Computed values

r2SCAN gives the (0001) surface of Be$_{4}$AlSi$_{2}$C$_{4}$N [P3m1, No. 156] a surface energy γ of 1.4 J/m^2. r2SCAN+rVV10 gives the (230) surface of CdZn2Sn3N6 [Pc] a surface energy γ of 1.7 J/m^2. r2SCAN+rVV10 gives the (21-31) surface of CsAgTe [R-3, No. 148] (remark: perhaps lowered by a distortion) a surface energy γ of 0.3 J/m^2. r2SCAN+rVV10 gives the (103) surface of ZnIn$_{2}$SnSb$_{4}$ [I-42m, No. 121] a surface energy γ of 0.7 J/m^2. r2SCAN+rVV10 gives the (201) surface of Cs$_{4}$Bi$_{2}$O$_{5}$ [C2/m, No. 12] (remark: may be polar) a surface energy γ of 0.3 J/m^2. r2SCAN gives the (001) surface of yttrium oxytelluride [I4/mmm, No. 139] (remark: may be polar) a surface energy γ of 1.6 J/m^2. r2SCAN predicts that the (112) surface of Mg3Sc(AsO4)(SO4)3 [P-4m2] has a surface energy γ of 1.1 J/m^2. r2SCAN gives the (11-21) surface of MnFeSi [P-62m, No. 189] a surface energy γ of 1.9 J/m^2.